DFT results

When a surface O atom (bonded to Hf, and to Si of the adsorbate; accepting 2 H bonds from O; 0.4 Å below the adsorbate-free surface's top heavy atom) beside reacted SiCl4 (split into Cl3Si (on Hf and O) and Cl (with no bond to the surface)) on hydroxyl-covered m-HfO₂(-111) with terminal OH at 2.3/nm², bridging OH at 2.3/nm² and H₂O at 2.3/nm² (surface coverage 0.76 nm⁻²) is calculated with r2SCAN on r2SCAN+rVV10 geometries (remark: other products may be lower), the initial-state Bader charge of O (no core hole) is -1.47 e and the net Bader charge of the core-ionized oxygen atom, core-hole charge included is -0.87 e.
When a Ti_In-v_In pair in bixbyite In₂O₃ (Ia-3) (charge -2, on the In site with 6 O at 2.18 Å and the In site with 6 O at 2.13 to 2.23 Å, atom: O with 1 Ti at 1.93 Å and 2 In at 2.09 to 2.12 Å, 1.9 Å from the defect) is calculated with DFT-r2SCAN, the ground-state partial charge on oxygen from Bader analysis is -1.21 e and the shift in the QTAIM atomic charge of O from its value in the defect-free crystal is 0.08 e.
When an Al_Zr-Al_Zr pair in monoclinic ZrO₂ (charge -2, atom: O with 1 Al at 1.92 Å and 2 Zr at 2.13 to 2.16 Å, 1.9 Å from the defect) is calculated with DFT-r2SCAN, the ground-state partial charge on oxygen from Bader analysis is -1.42 e and the shift in the QTAIM atomic charge of O from its value in the defect-free crystal is -0.06 e.
We ran DFT-r2SCAN on an O atom (bonded to 1 Al at 1.93 Å, 2 Hf at 2.10 to 2.16 Å and 1 Mo at 2.33 Å; bonded to the added Al; 1.6 Å into the monoclinic HfO2(010) from the electrode's outer plane) at Al on Mo's site (in the electrode's outer plane) in a stack of monoclinic HfO₂(010) between molybdenum(110) electrodes (remark: one small model of the interface) and found that its ground-state atoms-in-molecules (AIM) charge on O is -1.52 e and its electron gain Δn at the core-hole site (bands within ~1 eV of EF) is -0.01.
When a surface O atom (bonded to 2 Al, and to Al of the adsorbate; accepting an H bond from O; level with the adsorbate-free surface's top heavy atom) beside the adsorbed product of the step O-AlMe2* + O → O-AlMe(CH2)* + OH (earlier: AlMe3 monomer binds at O-H and loses Me as CH4) on hydroxylated α-Al₂O₃(0001) (15.3 bridging OH/nm²) (surface coverage 0.73 nm⁻²) is calculated with r2SCAN on r2SCAN+rVV10 geometries (remark: the product may have lower forms), the initial-state Bader charge of O (no core hole) is -1.65 e and the net Bader charge of the core-ionized oxygen atom, core-hole charge included is -0.93 e.
When a Mg_Ga-O_P pair in zinc-blende GaP (F-43m) (charge -2, atom: O with 2 Ga at 1.90 Å and 1 Mg at 1.98 Å, part of the defect) is calculated with DFT-r2SCAN, the ground-state partial charge on oxygen from Bader analysis is -1.29 e.
When Sc_La in A-La₂O₃ (charge 0, atom: O with 5 La at 2.51 to 2.75 Å and 1 Sc at 3.23 Å, 3.2 Å from the defect) is calculated with DFT-r2SCAN, the ground-state partial charge on oxygen from Bader analysis is -1.43 e and the shift in the QTAIM atomic charge of O from its value in the defect-free crystal is 0.01 e.
When an O atom (in C3H9O5Si; bonded to O and Si) of the adsorbed product of the step O-SiMe(OMe)2* + O3 → O-Si(OMe)2(OOOMe)* (earlier: SiMe(OMe)3 binds at O-H and loses OMe as MeOH) on SiO₂(101) (α-cristobalite, single SiOH: 4.9 nm⁻²) (surface coverage 0.61 nm⁻²) is calculated with r2SCAN on r2SCAN+rVV10 geometries (remark: the product may have lower forms), the initial-state Bader charge of O (no core hole) is -0.87 e.
When an O atom (in C12H21O2Ti; bonded to C and Ti; accepting an H bond from O; one of 2 alike) of the adsorbed product of the step O-H* + Ti(C5Me5)(OMe)3 → O-Ti(C5Me5)(OMe)2* + MeOH on hydroxylated (001) surface of anatase TiO₂ with 4.7 terminal OH groups per nm² (surface coverage 0.78 nm⁻²) is calculated with r2SCAN on r2SCAN+rVV10 geometries (remark: the real surface's full reconstruction is left out; the product may have lower forms), the initial-state Bader charge of O (no core hole) is -1.14 e, the net Bader charge of the core-ionized oxygen atom, core-hole charge included is -0.70 e, the Bader electrons gained by the adsorbate upon core-hole creation (overestimates the charge transfer) is 0.13 and the spread of the O 1s initial-state shifts across like atoms (highest minus lowest) is 0.31 eV.
We ran DFT-r2SCAN on an Al_Hf-Y_Zr pair in HfZrO₄ (Pc) (polar orthorhombic phase, alternating Hf/Zr (001) layers, charge state -2) and found that its net Bader charge of one oxygen atom located 1.1 Å from the centre of the defect is -1.45 e, its net Bader charge of one oxygen atom located 1.8 Å from the centre of the defect is -1.41 e, its net Bader charge of one oxygen atom located 2.4 Å from the centre of the defect is -1.33 e, its net Bader charge of one oxygen atom located 2.7 Å from the centre of the defect is -1.35 e, its net Bader charge of one oxygen atom located 2.8 Å from the centre of the defect is -1.41 e and its net Bader charge of one oxygen atom located 3.0 Å from the centre of the defect is -1.41 e.
When a surface O atom (bonded to 3 Cu, and to Ga of the adsorbate; 0.3 Å below the adsorbate-free surface's top heavy atom) beside reacted GaMe3 (split into C2H6Ga (on O) and CH3O (with O from the slab, with no bond to the surface)) on pristine Cu₂O (111) facet (surface coverage 0.81 nm⁻²) is calculated with r2SCAN on r2SCAN+rVV10 geometries (remark: another termination may be more stable; the surface is metastable, as it has a lower form; includes a rearrangement of the slab; other products may be lower), the initial-state Bader charge of O (no core hole) is -1.16 e and the net Bader charge of the core-ionized oxygen atom, core-hole charge included is -0.77 e.
When an O atom (bonded to H and C, and to Zn of the surface; donating an H bond to O) of intact adsorbed MeOH on fluorinated wurtzite ZnO(10-10), with 11.9 F per nm² (coverage 0.75 per nm²) is calculated with r2SCAN on r2SCAN+rVV10 geometries (remark: the surface is metastable, as it has a lower form), the initial-state Bader charge of O (no core hole) is -1.23 e, the net Bader charge of the core-ionized oxygen atom, core-hole charge included is -0.75 e and the Bader electrons gained by the adsorbate upon core-hole creation (overestimates the charge transfer) is 0.22.
When an O atom (bonded to C; one of 7 alike) of intact adsorbed Co2(CO)8 on bare CoSi2(111), ending in a Si-Co-Si trilayer (coverage 0.91 per nm²) is calculated with r2SCAN on r2SCAN+rVV10 geometries (remark: at best metastable, as a reacted form is lower; a charge-transfer final state, so the main line may lie higher), the net Bader charge of the core-ionized oxygen atom, core-hole charge included is -0.72 e and the Bader electrons gained by the adsorbate upon core-hole creation (overestimates the charge transfer) is 0.87.
When Rh_Ti in tetragonal SrTiO₃ (charge -1, atom: O with 1 Ti at 1.88 Å, 1 Rh at 2.00 Å and 4 Sr at 2.68 to 2.84 Å, 2.0 Å from the defect) is calculated with DFT-r2SCAN, the ground-state partial charge on oxygen from Bader analysis is -1.21 e and the shift in the QTAIM atomic charge of O from its value in the defect-free crystal is 0.10 e.
We ran DFT-r2SCAN on a Zr_Y-Oᵢ pair in cubic Y₂O₃ (Ia-3) (q = -1, 6-fold coordinated Y site, host Y–O bond lengths 2.25–2.33 Å) and found that its net Bader charge of one oxygen atom located 1.0 Å from the centre of the defect is -1.36 e, its mean Bader charge on 3 O atoms at 2.1 Å from the defect centre is -1.42 e, its net Bader charge of one oxygen atom located 2.8 Å from the centre of the defect is -1.45 e, its mean Bader charge on 3 Y atoms at 2.8 Å from the defect centre is 2.22 e, its net Bader charge of one oxygen atom located 3.0 Å from the centre of the defect is -1.45 e and its net Bader charge of one oxygen atom located 3.3 Å from the centre of the defect is -1.45 e.
We ran DFT-r2SCAN on an Y_Zr-v_O pair in zircon (ZrSiO₄) (net charge +1 e) and found that its mean Bader charge on 2 O atoms at 3.3 Å from the defect centre is -1.49 e, its mean Bader charge on 2 O atoms at 3.4 Å from the defect centre is -1.48 e, its net Bader charge of one silicon atom located 3.5 Å from the centre of the defect is 3.16 e, its net Bader charge of one oxygen atom located 3.6 Å from the centre of the defect is -1.52 e, its net Bader charge of one oxygen atom located 3.9 Å from the centre of the defect is -1.45 e and its net Bader charge of one oxygen atom located 4.5 Å from the centre of the defect is -1.48 e.
When an O atom (in OH; bonded to H, and to 4 Cu of the surface) of the adsorbed product of the step H2O → OH* + H* (H2O dissociates at a bond to H) on Cu(100) (clean surface) (surface coverage 0.99 nm⁻²) is calculated with r2SCAN on r2SCAN+rVV10 geometries (remark: the product may have lower forms), the initial-state Bader charge of O (no core hole) is -1.27 e, the net Bader charge of the core-ionized oxygen atom, core-hole charge included is -0.89 e and the Bader electrons gained by the adsorbate upon core-hole creation (overestimates the charge transfer) is 0.46.
When a S_O-Zn_Ga pair in beta-Ga₂O₃ (C2/m) (charge +1, on the O site with 3 Ga at 1.84 to 1.94 Å and the Ga site with 6 O at 1.94 to 2.07 Å, atom: O with 1 S at 1.71 Å and 2 Ga at 1.96 to 2.18 Å, 1.7 Å from the defect) is calculated with DFT-r2SCAN, the ground-state partial charge on oxygen from Bader analysis is -1.16 e and the shift in the QTAIM atomic charge of O from its value in the defect-free crystal is 0.14 e.
When an O atom (bonded to 3 Ti at 2.06 to 2.54 Å and 2 Hf at 2.17 to 2.27 Å; 2.6 Å from the defect's centre; 1.5 Å outside the electrode's outer plane that the polarization points away from) at interstitial H (1.8 Å into the orthorhombic Hf0.5Zr0.5O2 from the electrode's outer plane that the polarization points away from) in a stack of TiN(111)/Hf₀.₅Zr₀.₅O₂/TiN(111) heterostructure with an orthorhombic Hf₀.₅Zr₀.₅O₂ layer is calculated with DFT-r2SCAN (remark: one small model of the interface; the stack's own moments are left out), the ground-state atoms-in-molecules (AIM) charge on O is -1.43 e.
When an added O atom (bonded to 1 Al at 1.86 Å and 3 Mo at 2.08 to 2.19 Å; 1.1 Å outside the electrode's outer plane) at interstitial O (1.1 Å outside the electrode's outer plane) in a stack of Mo(110)/amorphous Al₂O₃/Mo(110) with an excess of 6.2 O atoms nm⁻² is calculated with DFT-r2SCAN (remark: one small model of the interface; the stack has a lower, rebuilt form), the ground-state atoms-in-molecules (AIM) charge on O is -1.34 e.
We ran r2SCAN on r2SCAN+rVV10 geometries on an O atom (in CH2O; bonded to C, and to 2 Ta of the surface) of the adsorbed product of the step OMe* → H2C=O* + H* (earlier: OMe is adsorbed alone) on Ta(110) (clean surface) (surface coverage 0.81 nm⁻²) (remark: the product may have lower forms) and found that its initial-state Bader charge of O (no core hole) is -1.17 e, its net Bader charge of the core-ionized oxygen atom, core-hole charge included is -0.76 e and its Bader electrons gained by the adsorbate upon core-hole creation (overestimates the charge transfer) is 0.60.
We ran r2SCAN on r2SCAN+rVV10 geometries on a surface O atom (bonded to H and Si, and to Hf of the adsorbate; donating an H bond to N; 0.1 Å above the adsorbate-free surface's top heavy atom) beside intact adsorbed Hf(NEtMe)4 on Si(100)-(2×1), with one OH and one H on each dimer, and every OH on the same side of the row (coverage 0.42 per nm²) (remark: the surface is metastable, as it has a lower form; at best metastable, as a reacted form is lower) and found that its initial-state Bader charge of O (no core hole) is -1.53 e and its net Bader charge of the core-ionized oxygen atom, core-hole charge included is -0.93 e.
We ran DFT-r2SCAN on a Mg_Ga-O_As pair in ZB GaAs (charge 0, atom: O with 2 Ga at 1.97 Å and 1 Mg at 2.00 Å, part of the defect) and found that its ground-state partial charge on oxygen from Bader analysis is -1.30 e.
When the bound O–vacancy pair, with the vacancy on the Ti site, in RuTi (Pm-3m) (1 Ru and 4 Ti around O, after a single Ru atom has migrated from its regular site to one normally occupied by Ti) is calculated with DFT-r2SCAN, the net Bader charge of oxygen is -1.27 e and the QTAIM atomic basin volume of O is 9.8 Å³.
We ran r2SCAN on r2SCAN+rVV10 geometries on a surface O atom (bonded to Ir, and to Ti of the adsorbate; 0.8 Å above the adsorbate-free surface's top heavy atom) beside intact adsorbed TiBr4 on Ir(111)-(2×2)-O (θ = 1/4, fcc sites) (surface coverage 0.98 nm⁻²) (remark: at best metastable, as a reacted form is lower; a bond of the surface opens) and found that its initial-state Bader charge of O (no core hole) is -0.90 e and its net Bader charge of the core-ionized oxygen atom, core-hole charge included is -0.64 e.
When Y_Ge in α-quartz GeO₂ (net charge -1 e) is calculated with DFT-r2SCAN, the mean Bader charge on 4 O atoms at 2.1 Å from the defect centre is -1.30 e, the mean Bader charge on 2 O atoms at 3.3 Å from the defect centre is -1.27 e, the net Bader charge of one germanium atom located 3.3 Å from the centre of the defect is 2.47 e, the mean Bader charge on 3 Ge atoms at 3.4 Å from the defect centre is 2.48 e, the net Bader charge of one oxygen atom located 3.4 Å from the centre of the defect is -1.27 e and the net Bader charge of one oxygen atom located 3.5 Å from the centre of the defect is -1.27 e.
We ran DFT-r2SCAN on a La_Hf-Ti_Hf pair in HfSiO₄ (I4₁/amd) (net charge -1 e) and found that its net Bader charge of one oxygen atom located 3.4 Å from the centre of the defect is -1.47 e, its mean Bader charge on 2 O atoms at 3.6 Å from the defect centre is -1.50 e, its net Bader charge of one oxygen atom located 3.8 Å from the centre of the defect is -1.45 e, its net Bader charge of one oxygen atom located 4.1 Å from the centre of the defect is -1.49 e and its net Bader charge of one hafnium atom located 5.0 Å from the centre of the defect is 2.72 e.
We ran DFT-r2SCAN on a B_Si-C_N pair in sinoite (Si₂N₂O) (net charge 0 e) and found that its net Bader charge of one oxygen atom located 1.8 Å from the centre of the defect is -1.51 e, its mean Bader charge on 2 N atoms at 2.0 Å from the defect centre is -2.24 e, its mean Bader charge on 2 Si atoms at 2.4 Å from the defect centre is 3.06 e, its net Bader charge of one silicon atom located 2.9 Å from the centre of the defect is 3.12 e, its mean Bader charge on 2 N atoms at 3.0 Å from the defect centre is -2.27 e and its net Bader charge of one silicon atom located 3.0 Å from the centre of the defect is 3.12 e.
We ran r2SCAN on r2SCAN+rVV10 geometries on a surface O atom (bonded to 4 Mg, and to Sn of the adsorbate; 0.4 Å above the adsorbate-free surface's top heavy atom) beside intact adsorbed Sn(NMe2)4 on pristine MgO (100) facet (surface coverage 0.71 nm⁻²) and found that its initial-state Bader charge of O (no core hole) is -1.56 e and its net Bader charge of the core-ionized oxygen atom, core-hole charge included is -0.93 e.